{"compound": "Ca₃Bi₂Sb(101̄0) surface", "space_group": "P6₃/mcm", "system": "21.5 Å thin film", "method": "SCAN+rVV10", "remark": "doubtful: it includes the strain energy of another functional's geometry", "surface energy [J/m²]": 0.72}
{"compound": "CaScAu₄(1 1 0) surface", "space_group": "P4/mmm", "system": "10.1 Å thin film", "method": "SevenNet-l3i5 (machine-learned potential)", "surface energy [J/m²]": 0.53}
{"compound": "PaO2", "space_group": "Fm-3m", "system": "(111) surface, 12.5 Å film", "method": "DFT-r2SCAN", "surface energy [J/m²]": 1.11}
{"compound": "Ca₄IrCu(0 0 1) surface", "space_group": "C2/c", "system": "5.3 Å thin film", "method": "DFT-PBEsol", "surface energy [J/m²]": 0.48}
{"compound": "WIr₂In(1 1 0) surface", "space_group": "P4/mmm", "system": "16.1 Å thin film", "method": "r2SCAN+SOC", "surface energy [J/m²]": 2.19}
{"compound": "Ca₂MgNi₂(1 0 0) surface", "space_group": "Immm", "system": "10.3 Å thin film", "method": "PET-OMat-S (machine-learned potential)", "surface energy [J/m²]": 0.87}
{"compound": "epsilon-Cu3Sn", "space_group": "Pmmn", "system": "(001) surface, 14.3 Å film", "method": "DFT-r2SCAN", "surface energy [J/m²]": 0.89}
{"compound": "CoPt3", "space_group": "I4/mmm", "system": "(100) surface, 5.7 Å film", "method": "MEAM (force field)", "surface energy [J/m²]": 2.31}
{"compound": "Cs₃H₂F(1 1 0) surface", "space_group": "I4/mmm", "system": "6.1 Å thin film", "method": "PET-MAD-S 1.6 (machine-learned potential)", "surface energy [J/m²]": 0.11}
{"compound": "Sc3NO3", "space_group": "P21/m", "system": "(010) surface, 7.8 Å film", "method": "DFT-HSE06", "surface energy [J/m²]": 2.00}
{"compound": "Cu5Zn6", "space_group": "Immm", "system": "(010) surface, 9.4 Å film", "method": "DFT-HSE06", "remark": "doubtful: it includes the strain energy of another functional's geometry", "surface energy [J/m²]": 1.27}
{"compound": "IrRhNi₂Al₄(1 1 0) surface", "space_group": "P4/mmm", "system": "10.4 Å thin film", "method": "DFT-HSE06", "remark": "doubtful: it includes the strain energy of another functional's geometry", "surface energy [J/m²]": 1.84}
{"compound": "LiScSi₂O₆(0 0 1) surface", "space_group": "C2/c", "system": "10.1 Å thin film", "method": "HISS", "remark": "doubtful: it includes the strain energy of another functional's geometry", "surface energy [J/m²]": 1.43}
{"compound": "BaV₂O₆(0 1 0) surface", "space_group": "C2/m", "system": "5.6 Å thin film", "method": "DFT-r2SCAN", "surface energy [J/m²]": 0.20}
{"compound": "TiTa₂NbC₄(1 1 0) surface", "space_group": "P4/mmm", "system": "4.4 Å thin film", "method": "PET-OMat-S (machine-learned potential)", "surface energy [J/m²]": 1.51}
{"compound": "Hf₅In(1 1 0) surface", "space_group": "P4/mmm", "system": "4.4 Å thin film", "method": "PET-OMat-S (machine-learned potential)", "surface energy [J/m²]": 1.30}
{"compound": "SrOs₂O₆(101̄1) surface", "space_group": "P3̄1m", "system": "13.6 Å thin film", "method": "DFT-r2SCAN", "surface energy [J/m²]": 0.75}
{"compound": "Hf₂ZrC₃(1 1 0) surface", "space_group": "I4/mmm", "system": "4.6 Å thin film", "method": "DFT-r2SCAN", "surface energy [J/m²]": 1.89}
{"compound": "Co3NiCu3", "space_group": "R3m", "system": "(11-20) surface, 4.9 Å film", "method": "DFT-r2SCAN", "surface energy [J/m²]": 2.21}
{"compound": "Pd₅Cu₂Sb(1 0 0) surface", "space_group": "I4/mmm", "system": "6.1 Å thin film", "method": "SevenNet-0 (machine-learned potential)", "surface energy [J/m²]": 1.19}
{"compound": "Zr₂B(112̄0) surface", "space_group": "R3m", "system": "4.8 Å thin film", "method": "PET-OMAD-S (machine-learned potential)", "remark": "doubtful: the cells may differ in a second way, such as a distortion that only some of them made, so their differences needn't come from the stated change", "surface energy [J/m²]": 2.01}
{"compound": "Zr₂Rh₂In(1 0 0) surface", "space_group": "P4/mbm", "system": "3.7 Å thin film", "method": "PET-OMat-S (machine-learned potential)", "surface energy [J/m²]": 1.62}
{"compound": "Ta₄W₅(101̄0) surface", "space_group": "P3̄m1", "system": "15.7 Å thin film", "method": "PET-OMAD-S (machine-learned potential)", "surface energy [J/m²]": 3.40}
{"compound": "Sc₆GeS₅(0 1 0) surface", "space_group": "C2/m", "system": "5.5 Å thin film", "method": "DFT-PBEsol", "surface energy [J/m²]": 1.18}